Simulation summary

trigonal Pt2PdTe6 (platinum palladium telluride) (space group No. 162); HSE06+D3(BJ); DOS within ~0.4 eV of E_F: 0.292 states/eV per atom
AgSn2Sb3 (space group Cc); r2SCAN meta-GGA; DOS within ~0.4 eV of E_F: 0.135 states/eV per atom
tetragonal Ta-Pt-In compound Ta2Pt9In (space group No. 123), Zr_Ta, sublattice concentration 1/4; r2SCAN meta-GGA; DOS within ~0.4 eV of E_F: 0.459 states/eV per atom
tetragonal Mg-Hf-Pt compound MgHfPt14 (space group No. 123), neutral V_Pt (site 4 of 5), 32 atoms/cell; r2SCAN meta-GGA; DOS within ~0.4 eV of E_F: 0.972 states/eV per atom
Mg14MnBi (space group P-6m2); r2SCAN+rVV10; DOS within ~0.4 eV of E_F: 0.438 states/eV per atom; spin polarisation near the Fermi level: -12.15 %; maximum site-projected spin moment: 4.371 μ_B
tetragonal Sc-Ag-Al compound Sc2AgAl2 (space group No. 127), Pt_Ag, sublattice concentration 1/6; HSE06 hybrid DFT; DOS within ~0.4 eV of E_F: 0.516 states/eV per atom
tetragonal Cr-Rh-Sn compound CrRh2Sn (space group No. 139), In_Sn, sublattice concentration 1/8; DFT (PBEsol); DOS within ~0.4 eV of E_F: 0.603 states/eV per atom; spin polarisation near the Fermi level: 0.76 %; net spin magnetization integrated over the cell: 0.150 μ_B; maximum site-projected spin moment: 2.694 μ_B
tetragonal La2Pt4GeSi3 (space group No. 115); HISS; DOS within ~0.4 eV of E_F: 0.381 states/eV per atom
trigonal Y3Sb2Se (space group No. 164), S_Se, sublattice concentration 1/4; r2SCAN meta-GGA; DOS within ~0.4 eV of E_F: 0.292 states/eV per atom
triclinic Hf3Nb4C2N5 (space group No. 1); HSEsol; DOS within ~0.4 eV of E_F: 0.270 states/eV per atom
trigonal Sc2TiB6 (scandium titanium boride) (space group No. 162), Hf_Sc, sublattice concentration 1/12; MS0; DOS within ~0.4 eV of E_F: 0.243 states/eV per atom
SnSi5C4Ge2 (space group Pmm2), B substituting for C (site 1 of 4), 1 in 16; GFN1-xTB (tight binding); DOS within ~0.4 eV of E_F: 0.092 states/eV per atom
beta-MoGe2; r2SCAN+rVV10; DOS within ~0.4 eV of E_F: 0.197 states/eV per atom
CaMgAl (space group C2/m); r2SCAN+D4; DOS within ~0.4 eV of E_F: 0.530 states/eV per atom
monoclinic MgSc5Se6 (magnesium scandium selenide) (space group No. 12), neutral V_Se (site 2 of 2), 36 atoms/cell; HSE06 hybrid DFT; DOS within ~0.4 eV of E_F: 0.444 states/eV per atom
TiZnIn2 (space group P4/mmm), Mn substituting for Ti, 12.5% Mn; DFT (PBEsol); DOS within ~0.4 eV of E_F: 0.434 states/eV per atom; spin polarisation near the Fermi level: 6.44 %; maximum site-projected spin moment: 3.445 μ_B